Simulation summary

Crystal & Case & Theory & Remark & Calculated bandgap shift upon doping, measured between the host-like band edges [eV] \\
\hline
α-Ga2O3 (R-3c) with Mo on 3.12% of the Ga sites (1.3×10²¹ cm⁻³) & periodic array of neutral dopants, at the undoped r2SCAN lattice, no spin-orbit coupling & TASK on r2SCAN geometries & not checked against measurements; other states lie between the host-like edges & 0.130 \\